First-principles data

EAM (force field) gives L12 PtAu3 (-0.5% uniaxial strain along [111]) an energy difference ΔE with respect to the unstrained lattice of 0.206 meV atom⁻¹ and an axial stress under uniaxial loading (tensile positive) of -0.764 GPa. GGA-PBEsol gives hexagonal HfN (hafnium nitride) (P63/mmc, No. 194) (-3% biaxial strain in the (0001) plane) an energy difference ΔE with respect to the unstrained lattice of 44.03 meV atom⁻¹ and an average of the two in-plane principal stresses (tension taken as positive) of -20.62 GPa. GGA-PBE gives Hg2STe (P-4m2) (+0.5% biaxial strain in the (001) plane) an energy difference ΔE with respect to the unstrained lattice of 0.176 meV atom⁻¹ and an average of the two in-plane principal stresses (tension taken as positive) of 0.191 GPa. PET-OMat-S (machine-learned potential) predicts that orthorhombic YSc2N3 (Cmcm, No. 63) (-0.75% uniaxial strain along [010]) has an energy difference ΔE with respect to the unstrained lattice of 0.282 meV atom⁻¹ and an axial stress under uniaxial loading (tensile positive) of -0.771 GPa. MACE-MPA-0 (machine-learned potential) predicts that monoclinic Pt5CoSi2Ge (Pm, No. 6) (+2% biaxial strain in the (001) plane, other dimensions held) has an energy difference ΔE with respect to the unstrained lattice of 13.60 meV atom⁻¹ and an average of the two in-plane principal stresses (tension taken as positive) of 7.006 GPa. LDA predicts that γ-InSe (R3m) (-1% uniaxial strain along [0001]) has an energy difference ΔE with respect to the unstrained lattice of 0.478 meV atom⁻¹ and an axial stress under uniaxial loading (tensile positive) of -0.360 GPa. SevenNet-l3i5 (machine-learned potential) gives TaWSi4 (C2/m) (+3% uniaxial strain along [100], other dimensions held) an energy difference ΔE with respect to the unstrained lattice of 13.89 meV atom⁻¹ and an axial stress under uniaxial loading (tensile positive) of 9.852 GPa. non-SCC DFTB (tight binding) gives hexagonal SiO2 (silica) (P6222, No. 180) (+1.6% biaxial strain in the (11-20) plane, other dimensions held) an energy difference ΔE with respect to the unstrained lattice of 6.956 meV atom⁻¹ and an average of the two in-plane principal stresses (tension taken as positive) of 5.207 GPa. r²SCAN predicts that LaAlSi (I41md) (-1% biaxial strain in the (001) plane) has an energy difference ΔE with respect to the unstrained lattice of 1.869 meV atom⁻¹ and an average of the two in-plane principal stresses (tension taken as positive) of -1.350 GPa. PET-OMAD-S (machine-learned potential) predicts that monoclinic ordered In0.5Al0.5N (Cm, No. 8) (-1.2% biaxial strain in the (100) plane) has an energy difference ΔE with respect to the unstrained lattice of 3.809 meV atom⁻¹ and an average of the two in-plane principal stresses (tension taken as positive) of -4.014 GPa. PET-OMat-S (machine-learned potential) predicts that HfZr3O8 (Amm2) (+1.5% biaxial strain in the (010) plane) has an energy difference ΔE with respect to the unstrained lattice of 3.922 meV atom⁻¹ and an average of the two in-plane principal stresses (tension taken as positive) of 3.493 GPa. LDA gives wurtzite indium arsenide (P63mc, No. 186) (+1% biaxial strain in the (11-20) plane, other dimensions held) an energy difference ΔE with respect to the unstrained lattice of 2.354 meV atom⁻¹ and an average of the two in-plane principal stresses (tension taken as positive) of 1.337 GPa.